Within PW91, MgZn3O4 in Cm (+1.5% biaxial strain in the (001) plane) is found to have an electron band mass of 0.20 m₀.

Within DFT-PBE, α-zinc orthovanadate (+2.4% equibiaxial strain in (100)) (remark: doubtful) is found to have an electron band mass of 3.65 m₀.

rutile TiO2 in P42/mnm (-3% biaxial strain in the (001) plane, other dimensions held) was studied in DFT-PBEsol (remark: doubtful), where its electron band mass equals 0.80 m₀. In the lab, unstrained TiO2 (anatase, I41/amd) shows an electron mass of 1 m_e (single crystal).

Within DFT (LDA), ordered Zn$_{0.875}$Hg$_{0.125}$S in P3m1, #156 is found to have an electron band mass of 0.16 m₀.

La$_{3}$Ge$_{2}$N$_{3}$O$_{4}$ in Immm, #71 was studied in DFT-PBE, where its electron band mass equals 0.27 m₀.

the lead hafnium titanium oxide Pb$_{3}$HfTi$_{2}$O$_{9}$ in P4/mmm, #123 was studied in DFT-r2SCAN, where its electron band mass equals 0.77 m₀.

the lithium nickel zirconium oxide Li$_{2}$NiZrO$_{4}$ in C2/m, #12 (uniaxial strain ∥ [010]: -1.6%) was studied in PW91, where its electron band mass equals 2.29 m₀.

AsTaO$_{4}$ in Cmmm, #65 (pressurized to 4.5 GPa) was studied in GLLB-SC, where its electron band mass equals 0.44 m₀.